Computed values

bare Mo(110), reaction OMe* + H* → MeOH (ligand's removal by adsorbed hydrogen; following MeOH → OMe* + H*), 1.12 nm² cell
functional: RPBE//r2SCAN+rVV10
remark: not checked against measurements
E_act: 1.69 eV
activation energy of the reverse reaction starting from the adsorbed products: 0.28 eV
effective energy barrier including the desorption step (largest climb from any state to any later state): 1.69 eV

β-Si₃N₄(0001) surface terminated with 6.0 F and 6.0 NH per nm², ligand transfer F* + SiCl4 → Cl* + SiFCl3, which hands Cl to a top Si atom (originally bonded to 3 N and 1 F), 1.50 nm² supercell
functional: r2SCAN+rVV10
remark: this method missed its lab check on barriers
activation barrier relative to the adsorbed state: 2.39 eV
transition state energy with respect to the separated reactants: 2.01 eV
Ea,rev (from the adsorbed products): 2.33 eV
overall activation barrier including product desorption (maximum energy increase from any state to a subsequent one): 2.39 eV

bare C54-TiSi2(001), reaction MoO2Br2 → MoOBr2* + O*, 1.57 nm² cell
functional: optB88-vdW//r2SCAN+rVV10
remark: r2SCAN+rVV10 missed its lab check on barriers; a higher saddle may lie on the way; includes a rearrangement of the surface; other bonds change too; the slab has a lower form
activation energy from the adsorbed state: 0.33 eV

amorphous SiO₂ with an OH coverage of 4.1 nm⁻², etch step (*O)3Si(OH) + HF(g) → (*O)2SiF(OH) + *OH (HF breaking the Si-O back bond, with a neighbouring group of the surface as the proton's relay), Si site with initial Si–O bond lengths of 1.59, 1.61, 1.64 and 1.65 Å, cell area 1.45 nm²
functional: rev-vdW-DF2//r2SCAN+rVV10
remark: r2SCAN+rVV10 missed its lab check on barriers; one patch of a glass that a learned potential made; one site of one small amorphous model; the surface is metastable, as it has a lower form
activation barrier relative to the adsorbed state: 1.02 eV
transition state energy with respect to the separated reactants: 0.29 eV
reverse activation barrier, Ea,rev: 1.52 eV

amorphous Al₂O₃ with 7.2 OH/nm², reaction SiMe3Cl → SiMe3* + Cl* (SiMe3Cl = chlorotrimethylsilane), surface cell area 1.11 nm²
functional: HSE06-D3(BJ)//r2SCAN+rVV10
remark: r2SCAN+rVV10 missed its lab check on barriers; one patch of a glass that a learned potential made; the slab has a lower form
activation energy from the adsorbed state: 1.18 eV
ETS relative to the separated reactants: 0.33 eV

bare Co(0001), reaction C6H17N2Si* + H2 → SiMe2(NMe2)2 + H* at a full inhibitor layer of bis(dimethylamino)dimethylsilane (bound by SiMe2(NMe2)2 → SiC6H17N2* + ½ H2; 0.7 per nm²), 1.47 nm² cell
functional: r2SCAN+rVV10
remark: this method missed its lab check on layers' densities and losses; a higher saddle may lie on the way; includes a rearrangement of the surface
activation energy from the adsorbed state: 0.52 eV

bare Ru(0001), reaction Cl* + H* → HCl (ligand's removal by adsorbed hydrogen; following HCl → Cl* + H*), 1.01 nm² cell
functional: rev-vdW-DF2//r2SCAN+rVV10
remark: not checked against measurements
E_act: 1.99 eV
activation energy of the reverse reaction starting from the adsorbed products: 0.00 eV
effective energy barrier including the desorption step (largest climb from any state to any later state): 2.34 eV

amorphous Y2Si2O7, reaction Si-O + H2O → Si-OH + H-O of one molecule with one Si-O bond, at one 1.66 Å bond picked as typical, with the attacked Si bonded to 4 O, and the leaving O to 1 Si and 2 Y at angles of 99° and 126° to the bond
functional: rev-vdW-DF2 on r2SCAN+rVV10 geometries
remark: barely checked against measurements; a learned potential made the glass; other bonds change too; probably about 0.2 eV too low, to judge by coupled cluster on molecules; the search is unsure in glasses with a metal; includes the molecule's move from another atom, where it may react more easily; a higher saddle may lie on the way
ΔE‡ relative to the molecule's lowest minimum beside the bond: 0.64 eV

H/Ge(100)-(2×1) at one H per dimer atom, reaction PCl3 → PCl2* + Cl*, surface cell area 1.28 nm²
functional: HSE06-D3(BJ)//r2SCAN+rVV10
remark: r2SCAN+rVV10 missed its lab check on barriers; a lower path may exist; a structure isn't fully relaxed; other bonds change too; the saddle may be that of another motion
activation energy from the adsorbed state: 2.37 eV
ETS relative to the separated reactants: 1.90 eV

H/Si(100)-(2×1) at one H per dimer atom, reaction Si-H* + Mo(PhEt)2 → Si-Mo(PhEt)(PhEt·H)* (Mo(PhEt)2 = bis(ethylbenzene)molybdenum), surface cell area 1.18 nm²
functional: rev-vdW-DF2//r2SCAN+rVV10
remark: r2SCAN+rVV10 missed its lab check on barriers; a lower path may exist; an electron probably moves on adsorption; crowded by its periodic images; the saddle may be that of another motion
activation energy from the adsorbed state: 1.40 eV

otherwise bare β2(2×4)-reconstructed GaAs(001) surface, reaction H* + H* → H2(g) (recombinative desorption) at a threefold atom at the trench's edge and the dimer atom that it bears (Ga-H and As-H), 2.55 nm² supercell
functional: r2SCAN+rVV10
remark: this method missed its lab check on barriers; a higher saddle may lie on the way
E_act: 1.56 eV
activation energy of the reverse reaction starting from the adsorbed products: 1.34 eV

amorphous TiO2 with 4.1 OH per nm², reaction Ti(NMe2)4 → Ti(NMe2)3* + NMe2* (Ti(NMe2)4 = tetrakis(dimethylamido)titanium), 1.46 nm² cell
functional: rev-vdW-DF2//r2SCAN+rVV10
remark: r2SCAN+rVV10 missed its lab check on barriers; a higher saddle may lie on the way; one patch of a glass that a learned potential made
activation energy from the adsorbed state: 0.13 eV
ETS relative to the separated reactants: -1.35 eV

clean (110) surface of InP, reaction Zn(CH3)2(g) → ZnCH3* + CH3* (dissociative adsorption; ZnCH3 goes to the P atom and CH3 to the In atom) at two top atoms that surface each other across a trough (bare In and bare P), 1.47 nm² supercell
functional: HSE06-D3(BJ)//r2SCAN+rVV10
remark: r2SCAN+rVV10 missed its lab check on barriers
activation barrier relative to the adsorbed state: 0.20 eV
ETS relative to separated reactants: -0.85 eV
barrier for the reverse reaction: 0.15 eV
energetic span of the reaction path (largest rise from any state to a later one): 0.20 eV

clean Cu(111) surface, reaction HfCl4 → HfCl3* + Cl*, surface cell area 0.88 nm²
functional: optB88-vdW//r2SCAN+rVV10
remark: r2SCAN+rVV10 missed its lab check on barriers
activation energy from the adsorbed state: 0.08 eV
ETS relative to the separated reactants: -0.70 eV

amorphous SiCN:H dielectric whose H atomic fraction is 39% (represented by Si₃₆N₂₂C₂₈H₅₄), reaction Si-CH3 + NH3 → Si-NH2 + CH4 of one molecule with one Si-CH3 bond, site-averaged over 3 representative bonds
functional: PBE0-D3(BJ) on r2SCAN+rVV10 geometries
remark: barely checked against measurements; the glass is a bond-switching model; probably about 0.2 eV too low, to judge by coupled cluster on molecules; at some sites it includes the molecule's move from another atom, where it may react more easily
ΔE‡ relative to the molecule's lowest minimum beside the bond: 1.40 eV

bare Pd(111), etch step CHF3(g) → CHF2 (on 1 Pd) + F (on 3 Pd) (CHF3 breaking its C-F bond), 1.05 nm² cell
functional: RPBE//r2SCAN+rVV10
remark: not checked against measurements; its electronic state is in doubt
activation barrier relative to the adsorbed state: 2.37 eV
transition state energy with respect to the separated reactants: 2.60 eV
reverse activation barrier, Ea,rev: 1.30 eV
effective barrier, defined as the largest rise from any state to a later state: 2.60 eV